Q: What does r²SCAN+rVV10 give for a gain peak (mostly the symmetric B-H stretch of BH2 bonded to two Ge) in the infrared difference spectrum (after less before, reacting groups only, field normal to the surface, 20 cm-1 line width) of the step B2H6(g) → BH3* + BH3(g) (at two bonded surface atoms (bare Ge and bare Ge)) on otherwise H-covered Si(110) (1.3 nm² cell) (remark: not checked against measurements; the product may have lower forms)?
A: The infrared intensity gained (per cell, as that of one line of the same height) is 19 km/mol.

Q: What does r²SCAN+rVV10 give for a gain peak (mostly the antisymmetric deformation of CH3 bonded to C) in the infrared difference spectrum (after less before, reacting groups only, field normal to the surface, 20 cm-1 line width) of the step O-HfCl3* + iPrOH → O-HfCl2(OiPr)* + HCl (earlier: HfCl4 binds at O-H and loses Cl as HCl) on hydroxylated α-cristobalite SiO$_{2}$(101) (single silanols, 4.9 OH/nm²) (1.6 nm² cell) (remark: not checked against measurements; the product may have lower forms)?
A: The infrared intensity gained (per cell, as that of one line of the same height) is 5.8 km/mol.